{"formula": "LaInO₂", "sg": "R-3m, no. 166", "xc": "an independent-particle absorption spectrum (r²SCAN, shifted to G0W0's gap)", "remark": "on G0W0's gap", "maximum theoretical power conversion efficiency (PCE) of a solar absorber layer 500 nm thick [%]": 15.3, "linear absorption coefficient at a wavelength of 315 nm [per μm]": 24.86, "315 nm birefringence": 1.401, "n(315 nm)": 2.60}